With rev-vdW-DF2, we obtain for CaPdAu (Imma, no. 74) (remark: doubtful: it includes the strain energy of another functional's geometry) a formation energy per atom of -0.74 eV per atom.